First-principles data

* hcp Fe: PBEsol+DMFT largest lasting moment of a d shell in the paramagnet 0.316 μB, largest instantaneous moment of a d shell 1.854 μB, mass enhancement of the quasiparticles 1.545
* VTaHfSi₆ in P2: PBEsol+DMFT largest lasting moment of a d shell in the paramagnet 0.138 μB, largest instantaneous moment of a d shell 1.849 μB, mass enhancement of the quasiparticles 1.100
* MoTaNb2C2 in P3m1: PBEsol+DMFT largest lasting moment of a d shell in the paramagnet 0.074 μB, largest instantaneous moment of a d shell 1.744 μB, mass enhancement of the quasiparticles 1.068
* Mo₄Se₃ in R3̄m, in the Bi₄Se₃ lattice: PBEsol+DMFT largest lasting moment of a d shell in the paramagnet 2.917 μB, largest instantaneous moment of a d shell 3.168 μB
* Mo₂H in I4₁/amd: PBEsol+DMFT largest lasting moment of a d shell in the paramagnet 0.071 μB, largest instantaneous moment of a d shell 1.752 μB, mass enhancement of the quasiparticles 1.126
* NbVN2 in Pmm2, 3 + 3 superlattice: PBEsol+DMFT largest lasting moment of a d shell in the paramagnet 0.068 μB, largest instantaneous moment of a d shell 1.675 μB, mass enhancement of the quasiparticles 1.139
* NaLi2Fe3O6 in C2/m: PBEsol+DMFT largest lasting moment of a d shell in the paramagnet 4.720 μB, largest instantaneous moment of a d shell 4.745 μB
* BiFe₂SbO₈ in Immm, +0.8% [100] uniaxial strain: PBEsol+DMFT largest lasting moment of a d shell in the paramagnet 4.700 μB, largest instantaneous moment of a d shell 4.729 μB